* GaMg7 in P-6m2: r²SCAN magnetization M 0.00 μ_B/atom
* Co7Pt3 in C2/m: r²SCAN magnetization M 1.50 μ_B/atom
* B2Ir2La in Fddd: r²SCAN magnetization M 0.00 μ_B/atom
* Hf3N4Y in Cmmm: PBEsol magnetization M 0.00 μ_B/atom
* Ag4TeSe5 in I4/m: r²SCAN magnetization M 0.00 μ_B/atom
* AgCd2GaS4 in Cm: HSE06 magnetization M 0.00 μ_B/atom
* Bi2S2Se in Pnma: HSE06 magnetization M 0.00 μ_B/atom
* Fe3Co4Ga in R-3m: r²SCAN magnetization M 1.88 μ_B/atom